Calculated properties

At the level of a mean-field microkinetic model on r²SCAN+rVV10//rev-vdW-DF2 (worse than guessing on published processes), Rh thermal ALD process [RhCl(PF3)2]2/NH3/H2 on Rh(111) (doses: 10 Pa for 2 s then 100 Pa for 10 s then 100 Pa for 10 s, with 5 s purges) (remark: this model missed its lab check; the slab's lower magnetic state isn't used; self-limited growth, with solid Rh2P favoured) shows a net Rh gain per ALD cycle at a substrate temperature of 300 °C of 4.4 atoms/nm².